Simulation summary

The (010) facet of Ga2AsSb (Pmn21) (film 16.7 angstroms in thickness) was studied in HSE, where its E_surf equals 0.52 J m-2.